First-principles data

formula, space group, experiment, theory, remark, energy of formation [eV/atom]
rhombohedral CoPtOSe, R3m, -, revPBE, doubtful: it includes the strain energy of another functional's geometry, -0.1
rhombohedral tantalum vanadium molybdenum oxide (Ta₂VMoO₆), R3, -, DFT-PBEsol, -, -2.2
rhombohedral perovskite LAO, -, "formation enthalpy -1801.6 kJ/mol (perovskite, 298 K)", DFT-PBEsol, -, -3.5
IrCoAl2, Fm-3m, -, PET-OMat-S (machine-learned potential), -, -0.8
orthorhombic AuTe₂I, Pmma, -, rVV10, doubtful: it includes the strain energy of another functional's geometry, -0.2
monoclinic ordered Ga₀.₂Al₀.₈, C2/m, -, DFT-PBEsol, -, 0.0
alpha-silicon nitride, -, "formation enthalpy -850.9 kJ/mol, or -1.26 eV/atom (α)", DFT-r2SCAN, doubtful: it includes the strain energy of another functional's geometry, -1.3
rhombohedral ordered Cd₀.₅Zn₀.₅Te₀.₂₅Se₀.₇₅, R3m, -, PET-OMAD-S (machine-learned potential), -, -0.5